{"formula": "the reaction Al(CH3)3* → Al(CH3)2* + CH3* on Al/Ir-terminated IrAl(110) precovered with 7.8 Cl per nm²", "case": "1.02 nm² cell", "xc": "harmonic transition-state theory on rev-vdW-DF2", "remark": "this method missed its lab check on clean surfaces' barriers; the layer rearranges into a higher form than its reference, and a lower one may exist; only an estimate, as no saddle converged", "log10 of the reverse rate constant in s⁻¹ at 300 °C, per site at unit coverages": 9.7}
{"formula": "orthorhombic Au2Ca", "sg": "Imma", "case": "(001)-oriented single crystal, current in the (001) plane at 90° to [100], completely diffuse boundary scattering at the surfaces", "xc": "r2SCAN + a Boltzmann size-effect model", "remark": "not checked against measurements; its bulk resistivity comes from a calculation that missed its lab check", "line resistivity at 295 K (5 nm CD, aspect ratio 1) [μΩ·cm]": 50.5, "line resistivity at 295 K (10 nm CD, aspect ratio 1) [μΩ·cm]": 34.0, "line resistivity at 295 K (20 nm CD, aspect ratio 1) [μΩ·cm]": 25.5}
{"formula": "a free-standing (100) film of 6 cation layers cut from β (C2/m) Ga2O3", "case": "indexed on a 12.2 × 3.0 × 5.8 Å cell, 2×1 cell, bare, doped with 2 Zn for Ga and 1 O vacancy per 35 Å² cell, dopants in the outermost cation layer", "xc": "r2SCAN+rVV10", "remark": "not checked against measurements", "average bond-vector distortion on doping, cation layer 1 counted from the dopant side [Å]": 0.64, "average bond-vector distortion on doping, cation layer 2 counted from the dopant side [Å]": 0.06, "average bond-vector distortion on doping, cation layer 3 counted from the dopant side [Å]": 0.01, "average bond-vector distortion on doping, cation layer 4 counted from the dopant side [Å]": 0.00, "average bond-vector distortion on doping, cation layer 5 counted from the dopant side [Å]": 0.00, "average bond-vector distortion on doping, cation layer 6 counted from the dopant side [Å]": 0.00}
{"formula": "a-In-Zn-O (cation ratio In:Zn = 5:1)", "case": "Zn atom (bonded to 3 O; to 4 O without the defect; 1.93 Å from the defect) at an O vacancy with one H 2.8 Å away (charge -1; as H on metal; the missing O was bonded to 2 In and 1 Zn; the metals nearest to the vacant site are In at 1.8 Å, Zn at 1.9 Å, In at 2.5 Å, Zn at 2.7 Å and In at 3.6 Å)", "xc": "HSE06 on r2SCAN geometries", "remark": "such values missed their lab check; a learned potential made the glass; it may ionize in a larger cell; metals trap two of the electrons, and in HSE06 such forms are almost never as stable as charge +1", "⁶⁷Zn quadrupole coupling constant (C_Q) [MHz]": 9.2}
{"formula": "rock-salt MgO", "case": "F at the O position paired with B at the Mg position, charge -1, spin 1/2, about Cs symmetry, nucleus: O with 5 Mg at 1.95 to 2.06 Å, 2.56 Å from the atom with the most spin, mean of 2 alike", "xc": "r2SCAN on HSE06 geometries", "¹⁷O quadrupolar coupling constant CQ [MHz]": 1.34, "atomic spin population (Voronoi partitioning) [electrons]": 0.025}
{"formula": "short-circuited RuAl(110)/Hf0.5Zr0.5O2(001)/RuAl(110) capacitor with a ferroelectric Pca2_1 film", "case": "8 cation planes thick, ordered alloy, CsCl-type RuAl strained to fit the film, abrupt single-domain model, polarization counted from cubic fluorite, with 1/2 O removed and 1/2 N added for each outermost cation at its top interface, polarized toward the top interface", "xc": "r2SCAN+rVV10", "remark": "not checked against measurements", "Pz(film center)/Pz(bulk) [%]": 100}
{"formula": "bare Si(111), with adatoms and rest atoms (2×2)", "case": "surface Si atom (bonded to 3 Si, and to Mo of the adsorbate; 1.2 Å below the adsorbate-free surface's top heavy atom) beside reacted MoO2Cl2 (split into ClMoO2 (on Si) and Cl (on Si)), coverage 0.65 × 10¹⁴ cm⁻²", "xc": "r2SCAN on r2SCAN+rVV10 geometries", "remark": "the real surface's full reconstruction is left out; other products may be lower", "net Bader charge of the silicon atom in the ground state [e]": 0.20}
{"formula": "HfO2", "sg": "Pca21", "case": "interstitial Co, in the lowest form on its migration path", "xc": "hybrid DFT (HSE06)", "remark": "not checked against measurements", "Ω_rel at q = 0 [Å³]": 8.8}
{"formula": "orthorhombic HfSi2", "sg": "Cmcm", "case": "unsupported (010) film with a thickness of 3.16 nm, made, atomic layers: 21, termination: Si on Hf (both surfaces), as-cut outer layer spacing: 2.10 Å", "xc": "PBEsol on rescaled r2SCAN geometries", "N(EF) [states/(eV atom)]": 0.281}
{"formula": "a bilayer of HfSSe (Se-Hf-S from the bottom) on GaSe sliding from AbbA BcA to AbbA CaB stacking", "case": "sites lettered from the bottom, anions in capitals, strained to a common lattice", "xc": "r2SCAN+rVV10", "remark": "not checked against measurements", "interlayer binding energy (in AbbA BcA stacking) [meV/Å²]": 16.16, "sliding barrier out of AbbA BcA stacking [meV per unit cell]": 18.79, "sliding barrier per area (out of AbbA BcA stacking) [meV/Å²]": 1.568, "sliding energy barrier from AbbA CaB stacking [meV per unit cell]": 8.09}
{"formula": "a-In-Ga-O (cation ratio In:Ga = 1:2)", "case": "O atom (of a hydroxyl; neighbours Ga at 1.85 Å (which has 4 O), In at 2.20 Å (6 O); H at 1.003 Å; 1.0 Å from the defect) at interstitial H (charge +1; as a hydroxyl; nearest metals Ga at 2.4 Å, Ga at 2.5 Å, In at 2.6 Å, Ga at 2.9 Å and In at 3.3 Å)", "xc": "LAK ΔSCF on r2SCAN geometries", "remark": "a learned potential made the glass; includes a lasting rearrangement of the glass; without the cell's charged background, about 0.2 eV higher per unit of positive charge", "core-electron binding energy shift ΔCEBE of O 1s from the O mean in the defect-free film [eV]": 0.76}
{"formula": "a-In-Ga-O (cation ratio In:Ga = 3:1)", "case": "O atom (bonded to 3 In and 1 Ga at 1.81 to 2.62 Å), non-defective cell, melt-quench realization 5", "xc": "LAK on r2SCAN geometries", "remark": "such values missed their lab check; a learned potential made the glass; the sign means little, as η is near 1", "¹⁷O quadrupolar coupling constant C_Q [MHz]": -2.52}
{"formula": "(001) surface of monoclinic ZrO2, hydroxylated with 7.5 bridging OH per nm²", "case": "reaction O-H* + WF6 → O-WF5* + HF (first ligand exchange), in-plane supercell area of 1.07 nm²", "xc": "transition-state theory on rev-vdW-DF2//r2SCAN+rVV10", "remark": "r2SCAN+rVV10 missed its lab check on barriers", "log10 of the first-order rate constant in s⁻¹ for barrier crossing from the adsorbed state at 400 °C": 6.6}
{"formula": "zircon (ZrSiO4)", "case": "Y at the Zr position, charge +1, spin 1, about C1 symmetry, nucleus: O with 1 Si at 1.66 Å and 2 Zr at 2.22 to 2.29 Å, 6.87 Å from the atom with the most spin", "xc": "hybrid DFT (HSE06)", "¹⁷O principal hyperfine coupling constant (smallest in magnitude) [MHz]": 2.55, "oxygen-17 hyperfine interaction tensor eigenvalue with the middle absolute value [MHz]": 3.26, "¹⁷O HFC principal value Aii (greatest in magnitude) [MHz]": -80.5, "core-polarization contribution to the ¹⁷O isotropic hyperfine coupling constant [MHz]": 23.5}
{"formula": "ZB GaAs", "case": "Te at the As position paired with O at the As position, charge +1, spin 1/2, about C1 symmetry, nucleus: Ga with 4 As at 2.45 Å, 4.05 Å from the atom with the most spin, the lower in isotropic coupling's size of 2 such", "xc": "DD-PBE0 on HSE06 geometries", "remark": "this charge is never the stable one; the isotropic part lacks core polarization", "isotropic hyperfine parameter a(⁶⁹Ga) [MHz]": 118, "Ga-69 dipolar hyperfine constant A_dip (A∥ = A_iso + 2A_dip) [MHz]": 4.96}
{"formula": "an O vacancy near the interface of orthorhombic Hf0.5Zr0.5O2(100) on amorphous SiO2", "case": "3.0 Å into the orthorhombic Hf0.5Zr0.5O2 from interface 1", "xc": "DFT (r2SCAN)", "remark": "one site in one model; a nearby site is lower; a lower state of another sort isn't counted; the same calculation in HSE06 missed its lab check", "ε(+2/+1) above the valence band of orthorhombic-phase Hf0.5Zr0.5O2 [eV]": 3.28}
{"formula": "h-BN", "sg": "P63/mmc", "case": "Be at the B position paired with a B-on-N antisite, expt. lattice, Q = 0, spin state S = 1/2, point symmetry ≈ Cs", "xc": "r2SCAN on HSE06 geometries", "net spin magnetization summed over all B sites [electrons]": 0.70, "net spin magnetization summed over all Be sites [electrons]": 0.08, "net spin magnetization summed over all N sites [electrons]": 0.21}
{"formula": "interstitial H in amorphous InGaZnO4 (cooling rate of 270 × 10¹² K/s)", "case": "defect charge +1, OH group bound through O to two In (2.15, 2.42 Å) and one Zn (2.30 Å), next-nearest O at 2.05 Å from H", "xc": "DFT (r2SCAN)", "remark": "a learned potential made the glass; this method's wavenumbers just missed their lab check", "O–H bond distance [Å]": 0.974}
{"formula": "a-In-Ga-O (cation ratio In:Ga = 1:1)", "case": "O atom (bonded to 2 In and 1 Ga; 2.59 Å from the defect) at an O vacancy holding one H (charge +1; as H on metal; the missing O was bonded to 1 In and 2 Ga; nearest metals Ga at 1.6 Å, In at 2.2 Å, Ga at 2.8 Å, In at 3.4 Å and Ga at 3.6 Å)", "xc": "LAK on r2SCAN geometries", "remark": "such values missed their lab check; a learned potential made the glass; includes a lasting rearrangement of the glass", "¹⁷O quadrupolar coupling constant C_Q [MHz]": 3.62}
{"formula": "a-InGaZnO (In:Ga:Zn = 2:1:2)", "case": "O atom (bonded to 2 Ga and 1 Zn; 3.82 Å from the defect) at interstitial H (charge +1; as a hydroxyl; nearest metals Zn at 2.5 Å, In at 2.7 Å, Zn at 2.7 Å, In at 2.8 Å and In at 3.5 Å)", "xc": "DFT (r2SCAN)", "remark": "not checked against measurements; a learned potential made the glass; includes a lasting rearrangement of the glass; without the cell's charged background, about 0.2 eV higher per unit of positive charge; with the core hole its sign may differ", "O 1s BE shift (initial state only) vs. mean O BE of the defect-free film [eV]": 0.10, "initial-state O 1s core-level shift (CLS) from the same atom's binding energy in the pristine structure [eV]": 0.24}
{"formula": "interstitial La in amorphous Ta50C25N25", "case": "initial guess: largest voids, structure relaxed, mean across sites", "xc": "DFT (r2SCAN)", "remark": "not checked against measurements; a learned potential made the glass; an estimate, as the glass settled further at some sites", "incorporation energy with respect to bulk La [eV]": 0.73}
{"formula": "a-SiCN:H with 21 at.% H (modeled as Si46N32C26H28)", "case": "one Ne atom, at one cell's bottleneck, in a ring of 10 Si, 7 C and 3 N atoms, centred 1.83 Å from the nearest atom of the undisturbed glass, closest contact Ne to H 1.97 Å", "xc": "transition-state theory on r2SCAN+rVV10", "remark": "not checked against measurements; the glass is a bond-switching model; uncertain by an order of magnitude or more; a real film may be far more permeable", "log10 permeability coefficient (mol m⁻¹ s⁻¹ Pa⁻¹) for that cell at 25 °C, dilute gas": -17.9, "log10 permeability coefficient (mol m⁻¹ s⁻¹ Pa⁻¹) for that cell at 200 °C, dilute gas": -16.3, "log10 permeability coefficient (mol m⁻¹ s⁻¹ Pa⁻¹) for that cell at 400 °C, dilute gas": -15.5}
{"formula": "amorphous CaMgSi2O6", "case": "one N2 molecule, at one cell's bottleneck, in a ring of 2 Ca, 1 Mg, 3 Si and 6 O atoms, centred 1.46 Å from the nearest atom of the undisturbed glass, closest contact N to O 2.38 Å, at the transition state", "xc": "r2SCAN+rVV10", "remark": "a learned potential made the glass; bonds of the glass change; a lower path may be missing", "net Bader charge on the molecule [e]": -0.09, "bond distance within the molecule [Å]": 1.115, "largest atomic displacement u_max (glass atoms only) [Å]": 1.37, "strain energy stored in the glass [eV]": 1.97}
{"formula": "bare Mo(110)", "case": "band of the symmetric C-H stretch of CH3 bonded to N (one mode per cell) at the reacting site after the step SiMe3(NMe2) → SiMe3* + NMe2*, 1.1 nm² cell", "xc": "r2SCAN+rVV10", "remark": "the product may have lower forms", "bond length averaged over the stretching bonds [Å]": 1.103, "bond-parallel Cartesian force constant k∥ between the two bonded atoms [eV/Å²]": 26.4}